interstitial H in amorphous InGaZnO4 (cooled at 270 K/ps), 168-atom sample no. 2 by HSE06 (relaxed in HSE06) (remark: a learned potential made the glass; not checked against measurements; the RPA puts such levels lower in energy) => (+1/-1) transition level below the conduction band minimum (most stable site for each charge state, hydride only for charge -1) -0.82 eV, E_CBM − ε(+1/-1), each charge state in its own ground-state site -0.45 eV